Simulation summary

1. aqueous cleavage of the Ge-Si bond of Ge(OSiH3)2(SiH3)-SiH3 (a cluster model of SiGe under its native oxide) by HF, 3 further explicit waters, etchant at 1 mol/L, associative path: r2SCAN-D4/SMD//B3LYP-D4 (remark: this method missed its lab check; ωB97M-V's barriers for Ge and SiGe are far above those from measured etch rates) Gibbs energy of activation at 25 °C taken as the largest increase from the reactants or any preceding minimum 150.3 kJ mol⁻¹, base-10 logarithm of the per-bond Eyring rate in s⁻¹ at 25 °C and an etchant concentration of 1 mol L⁻¹ -13.5
2. Ti-O hydrolysis step in acidic wet etching of TiO$_{2}$ (modeled by the TiF$_{3}$-OTi(OH)$_{3}$ cluster) with aqueous H$_{3}$O⁺, 3 further explicit waters, etchant at 1 mol/L, hydrolysis: ωB97M-V/SMD//B3LYP-D4 (remark: this method missed its lab check; probably too high, as the hydronium must stay beside the bond; the metal has fewer neighbors than in many solids, so may react far more easily than its film; the metal may hold too few waters; ωB97M-V's barriers on metals are below measured ones; forms with a further bridge, which can be much lower, were left out) Gibbs energy of activation at 25 °C taken as the largest increase from the reactants or any preceding minimum 57.4 kJ mol⁻¹, base-10 logarithm of the per-bond Eyring rate in s⁻¹ at 25 °C and an etchant concentration of 1 mol L⁻¹ 2.7
3. the aqueous cleavage of the Si-O bond of SiF3-OSiH3 (a cluster model of SiO2) by HF, 3 further explicit waters, etchant at 1 mol/L, associative path: DLPNO-CCSD(T)/CBS//B3LYP-D4 plus ωB97M-V/SMD solvation (remark: this method missed its lab check) Gibbs energy of activation at 25 °C taken as the largest increase from the reactants or any preceding minimum 44.5 kJ mol⁻¹, base-10 logarithm of the per-bond Eyring rate in s⁻¹ at 25 °C and an etchant concentration of 1 mol L⁻¹ 5.0
4. Ge-Si oxidation reaction of Ge(SiH$_{3}$)(OH)$_{2}$-SiH$_{3}$ (a molecular model of SiGe) with aqueous peroxyacetic acid, 3 further explicit waters, etchant at 1 mol/L, multistep oxidation: r2SCAN-D4/SMD//B3LYP-D4 (remark: this method missed its lab check; ωB97M-V's barriers for Ge and SiGe are far above those from measured etch rates) Gibbs energy of activation at 25 °C taken as the largest increase from the reactants or any preceding minimum 67.0 kJ mol⁻¹, base-10 logarithm of the per-bond Eyring rate in s⁻¹ at 25 °C and an etchant concentration of 1 mol L⁻¹ 1.1
5. aqueous-phase F⁻ attack that cleaves the Si–N bond of the SiN_x model cluster SiF$_{3}$-NHSiH$_{3}$, no further explicit waters, etchant at 1 mol/L, associative path: DLPNO-CCSD(T)/CBS//B3LYP-D4 plus ωB97M-V/SMD solvation (remark: this method missed its lab check; rough, as its top isn't a saddle; with so few waters the separated reactants lie too high, so the etchant seems too reactive; ωB97M-V's Si-N barriers are far below those from measured etch rates) Gibbs energy of activation at 25 °C taken as the largest increase from the reactants or any preceding minimum 210.7 kJ mol⁻¹, base-10 logarithm of the per-bond Eyring rate in s⁻¹ at 25 °C and an etchant concentration of 1 mol L⁻¹ -24.1
6. Ge-Si oxidation reaction of GeF$_{3}$-SiH$_{3}$ (a molecular model of SiGe) with aqueous peroxyacetic acid, 3 further explicit waters, etchant at 1 mol/L, an alternative to the lowest path found, multistep oxidation: r2SCAN-D4/SMD//B3LYP-D4 (remark: this method missed its lab check; rough, as a constrained structure stands in for a saddle; ωB97M-V's barriers for Ge and SiGe are far above those from measured etch rates) Gibbs energy of activation at 25 °C taken as the largest increase from the reactants or any preceding minimum 33.0 kJ mol⁻¹
7. HCl-induced splitting of TaO(OH)$_{2}$-OTaO(OH)$_{2}$ (Ta$_{2}$O$_{5}$ model cluster) at its Ta–O bond under aqueous conditions, 3 further explicit waters, etchant at 1 mol/L, its parts already together, a path on which the metal first binds the new group: ωB97M-V/SMD//B3LYP-D4 (remark: this method missed its lab check; rough, as its top isn't a saddle; the metal has fewer neighbors than in many solids, so may react far more easily than its film; the metal may hold too few waters; ωB97M-V's barriers on metals are below measured ones; forms with a further bridge, which can be much lower, were left out) Gibbs energy of activation at 25 °C taken as the largest increase from the reactants or any preceding minimum 36.5 kJ mol⁻¹, lg(k/s⁻¹) per bond from Eyring theory at 25 °C and c(preassociated etchant) = 1 mol/L 6.4
8. the aqueous cleavage of the Si-N bond of Si(OH)-NH at a corner of the cage Si4(NH)6, whose other corners bear H (a cluster model of silicon nitride) by H3PO4, 3 further explicit waters, etchant at 1 mol/L, associative path: LC-ωPBE-D3(BJ)/SMD//B3LYP-D4 (remark: this method missed its lab check; ωB97M-V's Si-N barriers are far below those from measured etch rates) Gibbs energy of activation at 25 °C taken as the largest increase from the reactants or any preceding minimum 17.9 kJ mol⁻¹, base-10 logarithm of the per-bond Eyring rate in s⁻¹ at 25 °C and an etchant concentration of 1 mol L⁻¹ 9.7
9. HF$_{2}$⁻-induced splitting of Hf(OH)$_{3}$-OHf(OH)$_{3}$ (HfO$_{2}$ model cluster) at its Hf–O bond under aqueous conditions, 3 further explicit waters, etchant at 1 mol/L, an alternative to the lowest path found, a path on which the metal first binds the new group: ωB97M-V/SMD//B3LYP-D4 (remark: this method missed its lab check; the metal has fewer neighbors than in many solids, so may react far more easily than its film; the metal may hold too few waters; ωB97M-V's barriers on metals are below measured ones; forms with a further bridge, which can be much lower, were left out) Gibbs energy of activation at 25 °C taken as the largest increase from the reactants or any preceding minimum 48.7 kJ mol⁻¹
10. aqueous SiH(GeH$_{3}$)(SiH$_{3}$)-GeH$_{3}$ + F⁻ reaction (Si–Ge cleavage, SiGe cluster model), 3 further explicit waters, etchant at 1 mol/L, associative path: ωB97M-V/C-PCM//B3LYP-D4 (remark: this method missed its lab check; ωB97M-V's barriers for Ge and SiGe are far above those from measured etch rates) Gibbs energy of activation at 25 °C taken as the largest increase from the reactants or any preceding minimum 85.6 kJ mol⁻¹, base-10 logarithm of the per-bond Eyring rate in s⁻¹ at 25 °C and an etchant concentration of 1 mol L⁻¹ -2.2
11. reaction of the Ta$_{2}$O$_{5}$ model cluster TaO(OH)$_{2}$-OTaO(OH)$_{2}$ with two molecules of HF in water that breaks the Ta–O bond, 3 further explicit waters, etchant at 1 mol/L, its parts already together, a path on which the metal first binds the new group: LC-ωPBE-D3(BJ)/SMD//B3LYP-D4 (remark: this method missed its lab check; the metal has fewer neighbors than in many solids, so may react far more easily than its film; the metal may hold too few waters; ωB97M-V's barriers on metals are below measured ones; forms with a further bridge, which can be much lower, were left out) Gibbs energy of activation at 25 °C taken as the largest increase from the reactants or any preceding minimum 73.6 kJ mol⁻¹, lg(k/s⁻¹) per bond from Eyring theory at 25 °C and c(preassociated etchant) = 1 mol/L -0.1
12. cleavage of the Ga–O bond of the gallium silicate cluster model Ga(OH)$_{2}$(H$_{2}$O)-OSi(OH)$_{3}$ by OH⁻ in water, 3 further explicit waters, etchant at 1 mol/L, hydrolysis: ωB97M-V/SMD//B3LYP-D4 (remark: this method missed its lab check; the metal has fewer neighbors than in many solids, so may react far more easily than its film; the metal may hold too few waters; ωB97M-V's barriers on metals are below measured ones; forms with a further bridge, which can be much lower, were left out) Gibbs energy of activation at 25 °C taken as the largest increase from the reactants or any preceding minimum 67.1 kJ mol⁻¹, base-10 logarithm of the per-bond Eyring rate in s⁻¹ at 25 °C and an etchant concentration of 1 mol L⁻¹ 1.0
13. the aqueous oxidation of the Si-Si bond of SiH2F-SiH3 (a cluster model of silicon) by H2O2, 3 further explicit waters, etchant at 1 mol/L, multistep oxidation: ωB97M-V/C-PCM//B3LYP-D4 (remark: this method missed its lab check) Gibbs energy of activation at 25 °C taken as the largest increase from the reactants or any preceding minimum 98.5 kJ mol⁻¹, base-10 logarithm of the per-bond Eyring rate in s⁻¹ at 25 °C and an etchant concentration of 1 mol L⁻¹ -4.5
14. aqueous oxidation of the Si-Si bond of SiH2(OH)-Si(GeH3)3 (a cluster model of SiGe) by peracetic acid, 3 further explicit waters, etchant at 1 mol/L, an alternative to the lowest path found, multistep oxidation: LC-ωPBE-D3(BJ)/SMD//B3LYP-D4 (remark: this method missed its lab check) Gibbs energy of activation at 25 °C taken as the largest increase from the reactants or any preceding minimum 105.2 kJ mol⁻¹
15. cleavage of the Si–O bond in the Zr silicate model cluster Si(OH)$_{3}$-OZr(OH)$_{3}$ by aqueous OH⁻, 3 further explicit waters, etchant at 1 mol/L, an alternative to the lowest path found, associative path: PBE0-D3(BJ)/SMD//B3LYP-D4 (remark: this method missed its lab check; the metal has fewer neighbors than in many solids, so may react far more easily than its film; the metal may hold too few waters; forms with a further bridge, which can be much lower, were left out) Gibbs energy of activation at 25 °C taken as the largest increase from the reactants or any preceding minimum 82.5 kJ mol⁻¹
16. HCl-induced splitting of Si(OH)$_{2}$F-OSiH$_{3}$ (SiO$_{2}$ model cluster) at its Si–O bond under aqueous conditions, 3 further explicit waters, etchant at 1 mol/L, its parts already together, a second alternative to the lowest path found, associative path: ωB97M-V/SMD//B3LYP-D4 (remark: this method missed its lab check) Gibbs energy of activation at 25 °C taken as the largest increase from the reactants or any preceding minimum 91.8 kJ mol⁻¹
17. H$_{3}$O⁺-assisted hydrolysis of SiF$_{3}$–CH$_{3}$ (a cluster mimicking low-k organosilica) at the Si–C bond in water, 6 further explicit waters, etchant at 1 mol/L, associative path: r2SCAN-D4/SMD//B3LYP-D4 (remark: this method missed its lab check; probably too high, as the hydronium must stay beside the bond) Gibbs energy of activation at 25 °C taken as the largest increase from the reactants or any preceding minimum 138.2 kJ mol⁻¹, base-10 logarithm of the per-bond Eyring rate in s⁻¹ at 25 °C and an etchant concentration of 1 mol L⁻¹ -11.4
18. aqueous cleavage of the Si-O bond of Si(OH)-O at a corner of the prism Si6O9, on the edge between its two triangles, whose other corners bear H (a cluster model of SiO2) by water, 3 further explicit waters, in pure water, associative path: LC-ωPBE-D3(BJ)/SMD//B3LYP-D4 (remark: this method missed its lab check) Gibbs energy of activation at 25 °C taken as the largest increase from the reactants or any preceding minimum 94.9 kJ mol⁻¹, log10 of the per-bond transition state theory rate in s⁻¹ at 25 °C in pure H2O -3.8
19. HCl attack on Ga(OH)$_{2}$(H$_{2}$O)–OSn(OH)$_{3}$ with rupture of the Ga–O bond in aqueous solution (molecular model of indium, gallium, zinc or tin oxides such as IGZO or ITO), 3 further explicit waters, etchant at 1 mol/L, its parts already together, a path on which the metal first binds the new group: ωB97M-V/SMD//B3LYP-D4 (remark: this method missed its lab check; the vibrations don't confirm a saddle; the metal has fewer neighbors than in many solids, so may react far more easily than its film; the metal may hold too few waters; ωB97M-V's barriers on metals are below measured ones; forms with a further bridge, which can be much lower, were left out) Gibbs energy of activation at 25 °C taken as the largest increase from the reactants or any preceding minimum 22.5 kJ mol⁻¹, lg(k/s⁻¹) per bond from Eyring theory at 25 °C and c(preassociated etchant) = 1 mol/L 8.8
20. aqueous cleavage of the Ga-N bond of Ga(OH)2(H2O)-NHGa(OH)2(H2O) (a cluster model of GaN) by H2O2 (keeping its O-O bond), 3 further explicit waters, etchant at 1 mol/L, a path on which the metal first binds the new group: ωB97M-V/C-PCM//B3LYP-D4 (remark: this method missed its lab check; the metal has fewer neighbors than in many solids, so may react far more easily than its film; the metal may hold too few waters; ωB97M-V's barriers on metals are below measured ones; forms with a further bridge, which can be much lower, were left out) Gibbs energy of activation at 25 °C taken as the largest increase from the reactants or any preceding minimum 57.7 kJ mol⁻¹, base-10 logarithm of the per-bond Eyring rate in s⁻¹ at 25 °C and an etchant concentration of 1 mol L⁻¹ 2.7
21. Si–C bond-breaking reaction between H2O and the organosilicate low-k model compound Si(OH)$_{3}$-CH$_{3}$ in the aqueous phase, 3 further explicit waters, in pure water, a second alternative to the lowest path found, dissociative path: DLPNO-CCSD(T)/CBS//B3LYP-D4 plus ωB97M-V/SMD solvation (remark: this method missed its lab check) Gibbs energy of activation at 25 °C taken as the largest increase from the reactants or any preceding minimum 220.3 kJ mol⁻¹
22. the aqueous cleavage of the Si-N bond of SiF3-NH2 (a cluster model of silicon nitride) by HF2⁻, 3 further explicit waters, etchant at 1 mol/L, associative path: LC-ωPBE-D3(BJ)/SMD//B3LYP-D4 (remark: this method missed its lab check; another path, with a much lower barrier, may be taken instead; ωB97M-V's Si-N barriers are far below those from measured etch rates) Gibbs energy of activation at 25 °C taken as the largest increase from the reactants or any preceding minimum 54.0 kJ mol⁻¹, base-10 logarithm of the per-bond Eyring rate in s⁻¹ at 25 °C and an etchant concentration of 1 mol L⁻¹ 3.3
23. aqueous oxidation of the Si-Si bond of Si(SiH3)F2-SiH3 (a cluster model of silicon) by H2O2 with H3O⁺, 3 further explicit waters, etchant at 1 mol/L, its parts already together, multistep oxidation: PBE0-D3(BJ)/SMD//B3LYP-D4 (remark: this method missed its lab check) Gibbs energy of activation at 25 °C taken as the largest increase from the reactants or any preceding minimum 71.3 kJ mol⁻¹, lg(k/s⁻¹) per bond from Eyring theory at 25 °C and c(preassociated etchant) = 1 mol/L 0.3
24. the aqueous cleavage of the Si-Si bond of Si(SiH3)2F-SiH3 (a cluster model of silicon) by water, 3 further explicit waters, in pure water, an alternative to the lowest path found, associative path: DLPNO-CCSD(T)/CBS//B3LYP-D4 plus ωB97M-V/SMD solvation (remark: this method missed its lab check) Gibbs energy of activation at 25 °C taken as the largest increase from the reactants or any preceding minimum 127.7 kJ mol⁻¹